Calculated properties

| Formula | Space group | Functional | Unit-cell parameter a [Å] | Cell parameter along the c axis [Å] | Calculated density [g/cm³] | Average distance from each atom to its closest neighbor [Å] | Smallest first-neighbour distance of indium [Å] | Longest center-to-vertex distance in the In coordination polyhedron [Å] |
|---|---|---|---|---|---|---|---|---|
| tetragonal ordered In<sub>0.25</sub>Ga<sub>0.25</sub>Al<sub>0.5</sub>P | P-42m, tetragonal | GGA-PBE | 5.622 | 5.600 | 3.400 | 2.414 | 2.536 | 2.536 |